When W in place of one Sc atom 0.2 Å below the Al/Sc-terminated Al3Sc(111) surface is calculated with rev-vdW-DF2 (remark: this method missed its lab check on pure metals), the ΔE_sub (W from W(s), Sc to Sc(s)) is 1.27 eV and the E_seg (vs. equivalent site 4.9 Å deep, negative when this site is preferred) is -0.78 eV.
We ran ωB97X-D3(BJ) on RhH(CO)₄ + HI → RhI(CO)₄ + H₂ (gas-phase protonolysis) and found that its singlet TS entropy relative to isolated reactants (T = 298 K, p = 1 bar) is -130.1 J/(mol K) and its ZPE correction to the singlet barrier height measured from the isolated reactants is 0.6 kJ/mol.
When ligand substitution in aqueous medium ([Hf(OH)₄(H₂O)₂] + C₂H₆O₂ ⇄ [Hf(C₂H₅O₂)(OH)₃(H₂O)] + 2 H₂O) (ligand, in any protonation state: ethylene glycol) is calculated with ωB97M-V/SMD//B3LYP-D4 with 12 explicit outer waters (remark: not checked against measurements, and ωB97M-V/SMD's mean absolute error on binding constants is 1.8 log units), the log Keq at 25 °C is 2.0 and the ΔrG⦵(25 °C) is -11.6 kJ/mol.
We ran DFT-PBEsol on non-polar orthorhombic (Pbcn) HfO2 with Lu on 6.25% of the cation sites and Ta on 6.25% of the cation sites (stress-free, one quasi-random Hf28Lu2Ta2O64 cell) (remark: not checked against measurements) and found that its pseudocubic short-axis length is 4.908 Å, its median of the three pseudocubic lattice parameters is 5.204 Å and its long-axis lattice parameter of the pseudocubic cell is 5.723 Å.
We ran r²SCAN+rVV10 on a gain peak (mostly the symmetric C-H stretch of CH2 bonded to C and Zn) in the infrared difference spectrum (after less before, reacting groups only, field normal to the surface, 20 cm-1 line width) of the step O-H* + ZnEt2 → O-ZnEt* + C2H6 on hydroxylated (-111) surface of monoclinic HfO₂ with 2.3 terminal OH/nm² and 2.3 bridging OH/nm² (1.3 nm² cell) (remark: not checked against measurements; the product may have lower forms) and found that its increase in infrared intensity per cell (equivalent single line of the same height) is 11 km/mol.
When gaseous SiH2(tBu) (name: (tert-butyl)dihydridosilicon) is calculated with r²SCAN-D4//ωB97X-D3(BJ) (remark: this method's mean absolute error is over its lab check's limit), the EA (adiabatic) is 1.20 eV.
When substitutional La on the Hf site in HfZrO₄ (space group Pc) (polar orthorhombic phase, Hf and Zr in alternate (001) planes, charge +1, spin 1, about C1 symmetry, nucleus: O with 1 O at 2.08 Å, 1 Hf at 2.11 Å, 1 Zr at 2.12 Å and 1 La at 2.32 Å, 5.25 Å from the atom with the most spin) is calculated with DD-PBE0 on HSE06 geometries (remark: a lower, rearranged state exists; the defect's images may have set the spin's place), the ¹⁷O Fermi contact term is -26.9 MHz, the oxygen-17 anisotropic hyperfine constant b, defined by A∥ = a + 2b is -42.9 MHz, the nuclear quadrupole coupling constant of ¹⁷O is -8.82 MHz and the net unpaired spin inside the atomic Voronoi polyhedron is 0.523 electrons.
When substitutional As on the Zr site in monoclinic ZrO₂ (space group P2₁/c) (charge -2, spin 1/2, about C1 symmetry, nucleus: O with 3 Zr at 2.06 to 2.16 Å, 2.97 Å from the atom with the most spin) is calculated with DFT-HSE06 (remark: this charge is never the stable one), the ¹⁷O Fermi contact term is -12.5 MHz, the oxygen-17 anisotropic hyperfine constant b, defined by A∥ = a + 2b is -1.78 MHz, the nuclear quadrupole coupling constant of ¹⁷O is 0.92 MHz, the ηQ is 0.29, the net unpaired spin inside the atomic Voronoi polyhedron is 0.020 electrons and the PAW-sphere s spin population of the atom is 0.001 electrons.
When SiCl₂ on clean Ge(100)-p(2×2) with buckled dimers (coverage 0.78 per nm², intact) is calculated with RPBE-D3//r²SCAN+rVV10 (remark: the same calculation in r2SCAN+rVV10 missed its lab check), the adsorption energy E_ads (negative = exothermic) is -1.78 eV.
We ran HSE06 on r²SCAN geometries on an In atom (bonded to 6 O at 2.10 to 2.59 Å) in amorphous In-Ga-Zn-O (In:Ga:Zn = 10:1:1) (defect-free, quenched sample 2) (remark: such values missed their lab check, which had only other elements; a learned potential made the glass) and found that its ¹¹⁵In quadrupole coupling C_Q (eQV_zz/h) is -257 MHz.
We ran ωB97M-V//PBE0-D3(BJ) on the gas-phase reaction Mn(dmamp)2 → Mn(dmamp) + dmamp (dmamp: 1-dimethylamino-2-methyl-2-propoxo) (remark: not checked against measurements; the functionals disagree widely) and found that its bond dissociation energy at 298 K (as an enthalpy) is 442.4 kJ/mol, its Gibbs free energy of reaction at 298 K and 1 bar is 375 kJ/mol, its Gibbs free energy of reaction at 500 K and 1 bar is 327 kJ/mol and its Gibbs free energy of reaction at 700 K and 1 bar is 279 kJ/mol.
We ran ωB97M-V/SMD//B3LYP-D4 on the second intermediate in the aqueous oxidation of the Si-Si bond of SiH2-SiH2 in the ring SiH2(SiH2)3 (a cluster model of amorphous silicon) by HO2⁻ (3 further explicit waters, etchant at 1 mol/L, multistep oxidation; at this point: with the bond broken and nothing in its place) and found that its IAO partial charge of the central Si is -0.36 e and its IAO charge on the leaving Si is 0.81 e.
When (01-12) cleavage through a layer of interstitial H in Al₂O₃ (space group R-3c) (corundum-type structure, 8.2 H per nm² or 2 per primitive cell of the plane, neutral cell, cut between atomic planes 1.35 Å apart, with O outermost on both sides) is calculated with DFT-r2SCAN, the tensile stress across the cleavage plane when rigidly opened by 2.2 Å is 3.21 GPa.
When Cu substituting for Si at the Σ5 (310)[001] symmetric tilt grain boundary in fluorite CoSi2 (1.12 solute atoms per nm²) is calculated with RPBE (remark: not checked against measurements; a lower structure may exist), the E_seg at the most stable site vs. the same site type in bulk CoSi₂ (negative if bound) is -1.04 eV.
We ran r²SCAN+rVV10 on a C atom (in C5H7O2; bonded to O and 2 C; one of 2 alike) of reacted acetylacetone (enol) (split into C5H7O2 (on Mg) and H (on O)) on clean MgO(100) surface (coverage 0.71 per nm²) (remark: other products may be lower) and found that its d_C-O is 1.26 Å, its shortest C–C bond is 1.40 Å, its d_max(C–C) is 1.51 Å and its height relative to the topmost heavy atom of the surface before adsorption is 3.1 Å.
We ran r²SCAN+rVV10 on Gd-doped antipolar orthorhombic Pbca Hf₀.₅Zr₀.₅O₂ with 6.25% Gd on the cation sites and 1.56% charge-compensating O vacancies on the O sites (clamped to the polar phase's (001) plane at +1% biaxial strain, in its own lowest orientation, one quasi-random Hf15Zr15Gd2O63 cell) (remark: not checked against measurements) and found that its pseudocubic short-axis length is 4.999 Å, its median of the three pseudocubic lattice parameters is 5.108 Å and its long-axis lattice parameter of the pseudocubic cell is 5.321 Å.